When hexagonal WSi2 (P6222) is calculated with CHGNet 0.3.0 (machine-learned potential), the incompressibility is 132 GPa. In experiments on WSi2 (I4/mmm), the bulk modulus is 222 GPa.

We ran GGA-PBEsol on SnSi7 (tin silicide) (Amm2, #38) (fixed GeSi7 cell) and found that its incompressibility is 107 GPa.